Ge, point defect Ge_i, at the measured lattice, charge +1, spin 1/2, about Cs symmetry, nucleus: Ge with 6 Ge at 2.47 to 2.88 Å, part of the defect, 2.49 Å from the atom with the most spin / r2SCAN on HSE06 geometries (remark: this charge is never the stable one; the isotropic part lacks core polarization) / ⁷³Ge isotropic HF parameter a: 4.12 MHz / b(⁷³Ge) (hyperfine tensor with A∥ = a + 2b): -4.79 MHz
amorphous 2:2:1 indium-gallium-zinc oxide, O atom (bonded to 3 In and 1 Zn; 3.14 Å from the defect) at interstitial H (charge -1; as a hydroxyl; nearest metals Zn at 2.4 Å, Ga at 2.5 Å, In at 2.5 Å, In at 3.0 Å and Ga at 3.2 Å) / HSE06 on r2SCAN geometries (remark: such values missed their lab check; a learned potential made the glass; it may ionize in a larger cell; metals trap two of the electrons, and in HSE06 such forms are almost never as stable as charge +1) / NQCC C_Q for ¹⁷O: 1.31 MHz
(O2)_i in amorphous In–Ga–Zn–O (In:Ga:Zn = 1:3:6), at a site beside a void where it rests at charge 0 as a triplet O2 molecule, with O bonded to no metal, and O bonded to no metal, Fermi level at the conduction band minimum, against O2 gas / DFT-r2SCAN (remark: a learned potential made the glass; not checked against measurements, and a related check on crystals missed; without dispersion; one site in one model; includes a lasting rearrangement of the glass) / E_f (q = -2): -1.35 eV
β-Si3N4 (space group P63/m), C on Si's site next to interstitial H, net spin 1 μB at charge 0 and 0 μB at charge -1, in a metastable form at charge 0 / DFT-r2SCAN (remark: it has rearranged away from the named sites; one charge is never the lowest (negative U); such energies were too low in their lab check) / photon energy of vertical emission on electron capture at charge 0, if radiative: 2.90 eV / vertical electron photoionization energy of the defect in charge state -1: 4.55 eV / classical (Franck-Condon) emission energy for radiative hole capture at charge -1: 0.44 eV / vertical hole photoionization energy of the defect in charge state 0: 2.09 eV
the gas-phase reaction RuH2(CO)4 → RuH(CO)4 + H / a collision-limit estimate on r2SCAN-D4//PBE0-D3(BJ) (remark: not checked against measurements) / maximum possible log10 k∞ at 200 °C, k∞ in s⁻¹: -15.2 / maximum possible log10 k∞ at 300 °C, k∞ in s⁻¹: -9.6 / maximum possible log10 k∞ at 400 °C, k∞ in s⁻¹: -5.6
amorphous InGaZnO4, O atom (bonded to 2 In, 1 Ga and 1 Zn; 2.95 Å from the defect) at interstitial H (charge -1; as H on metal; nearest metals Zn at 1.6 Å, Zn at 1.8 Å, Ga at 2.6 Å, Zn at 2.7 Å and In at 3.2 Å) / DFT-r2SCAN (remark: such values missed their lab check; a learned potential made the glass; usually not the lowest form at this charge) / NQCC C_Q for ¹⁷O: 1.94 MHz / quadrupolar asymmetry parameter ηQ: 0.85
second transition state in the aqueous cleavage of the Si-N bond of Si(OH)3-NH2 (a cluster model of silicon nitride) by NH2OH (by its O), 3 further explicit waters, etchant at 1 mol/L, associative path; at this point: H transfer / ωB97M-V/SMD//B3LYP-D4 / Si-N WBO (bond to leaving group): 0.43 / intrinsic atomic orbital partial charge on the central silicon atom: 1.83 e / IAO charge on the leaving N: -0.76 e
OH_Se in free-standing monolayer 1T-SnSe2 / DFT-HSE06 / stable charge state at midgap Fermi level: 1 e / most positive thermodynamically stable charge: 1 e / lowest stable charge state: 0.00 e
aluminum antimonide AlSb, point defect Ni_i, in the growth that favours it most, with chemical potentials relative to the elements of -0.86 eV for Ni / r2SCAN+rVV10 with HSE06 band edges (remark: a lower state may be missing; the defect may not keep this charge in a larger cell; not checked against measurements) / defect formation energy at the valence band maximum (q = +3): 2.75 eV / defect formation energy at the valence band maximum (q = +2): 2.24 eV
amorphous 5:1:3 indium-gallium-zinc oxide, O atom (bonded to 3 In; 2.90 Å from the defect) at interstitial H (charge +1; as a hydroxyl; nearest metals Zn at 2.4 Å, In at 2.7 Å, In at 2.9 Å, In at 2.9 Å and In at 2.9 Å) / DFT-r2SCAN (remark: such values missed their lab check; a learned potential made the glass; includes a lasting rearrangement of the glass) / NQCC C_Q for ¹⁷O: 5.72 MHz / quadrupolar asymmetry parameter ηQ: 0.43
180° domain wall parallel to (10-10) in Al0.667Ga0.333N (wurtzite, P6_3mc), the zigzag inversion boundary IDB*, one random arrangement of 216 sites / r2SCAN on r2SCAN+rVV10 geometries (remark: not checked against measurements) / DW energy: 279 mJ/m² / mean barrier for sideways motion of the flat domain wall by one step: 585 mJ/m²
pristine tungsten (110) substrate, surface W atom (bonded to 10 W, and to S of the adsorbate; level with the adsorbate-free surface's top heavy atom; one of 2 alike) beside intact adsorbed PhSH, coverage 0.88 per nm² / PBEsol ΔSCF on r2SCAN+rVV10 geometries (remark: its lab check passed, but had no case like this; at best metastable, as a reacted form is lower) / binding energy Eb of the tungsten 4f7/2 level with respect to the Fermi energy after calibration to one experimental line: 31.13 eV / W 4f7/2 relative binding energy (substrate line set to zero): -0.26 eV